First-principles data

[PBE] Cd2Zn3S3Se2 [Cm], As atom occupying a S lattice site (As_S) (next to 4 Zn), 1 out of 9 (remark: doubtful: the moment doesn't fit the electron count, so bands are partly filled on this k-mesh): net spin magnetic moment per cell = 0.688 μB, largest atomic spin magnetic moment = 0.097 μB
[PBE] NaAgClBr(11-20) surface [R3m], 4.1 Å thick film: EA = 3.46 eV